orthorhombic SnTe [Cmcm] by optB88-vdW → ΔEf -0.28 eV per atom [measured: SnTe (Fm-3m): formation enthalpy = -61.3 kJ/mol (298 K)]
ordered Hf0.5Zr0.5SeTe, atomically thin sheet by PBE → ΔEf -1.11 eV per atom
rhombohedral Y3AlN4 [R-3m] by PBE → ΔEf -1.44 eV per atom
monoclinic SnPtS4 [P2/m] by SevenNet-0 (machine-learned potential) (remark: doubtful: it includes the strain energy of another functional's geometry) → ΔEf -0.31 eV per atom
triclinic YSc2In2N5 [P1] by PBEsol → ΔEf -1.08 eV per atom
trigonal Ta2V2CN3 [P3m1] by MACE-MPA-0 (machine-learned potential) → ΔEf -0.89 eV per atom
rhombohedral SnPbGe2 [R3m] by PBEsol → ΔEf 0.16 eV per atom
orthorhombic ZrVCSn [Pmm2] by PET-MAD-S 1.6 (machine-learned potential) → ΔEf 0.59 eV per atom
Hf3S4Se2 [P-3m1] by r2SCAN (remark: doubtful: it includes the strain energy of another functional's geometry) → ΔEf -1.72 eV per atom
LaScMn2O6 [P-3m1] by LAK (remark: doubtful: it includes the strain energy of another functional's geometry) → ΔEf -2.95 eV per atom
HfVS4 [P-4m2] by PET-OMat-S (machine-learned potential) → ΔEf -0.86 eV per atom
rock-salt LaTe [Fm-3m] by PBE (remark: doubtful: it includes the strain energy of another functional's geometry) → ΔEf -1.59 eV per atom [measured: formation enthalpy = -279.2 kJ/mol (298 K, Knudsen effusion mass spectrometry)]
trigonal MnWSb2 [P-3m1] by PET-OMat-S (machine-learned potential) → ΔEf 0.40 eV per atom
trigonal PdPtSbPb [P3m1] by LDA (remark: doubtful: it includes the strain energy of another functional's geometry) → ΔEf -0.36 eV per atom
monoclinic ordered W0.75Mo0.25S2 [Pm] by PET-OMat-S (machine-learned potential) (remark: doubtful: it includes the strain energy of another functional's geometry) → ΔEf -0.63 eV per atom
cubic Ba2OsGaO6 [Fm-3m] by PBEsol (remark: not the ground state) → ΔEf -2.08 eV per atom
PbSnO3 [Pca21] by MACE-MPA-0 (machine-learned potential) → ΔEf -1.54 eV per atom
monoclinic Sc5AlN6 [C2/m] by PBEsol (remark: doubtful: it includes the strain energy of another functional's geometry) → ΔEf -1.90 eV per atom
monoclinic MoSn2Se6 [C2/m] by LDA (remark: not the ground state; doubtful: it includes the strain energy of another functional's geometry) → ΔEf -0.31 eV per atom
V2NiGaN [P4/mmm] by PET-OMat-S (machine-learned potential) → ΔEf -0.52 eV per atom
cubic RbGeBr3 [Pm-3m] by PBE → ΔEf -1.17 eV per atom
monoclinic ordered K3Ta0.5Nb0.5S8 [C2] by PBE → ΔEf -0.80 eV per atom
rhombohedral In3V2As3 [R32] by PBEsol → ΔEf 0.18 eV per atom
MgHfH3 [Cmcm] by SCAN (remark: doubtful: it includes the strain energy of another functional's geometry) → ΔEf -0.21 eV per atom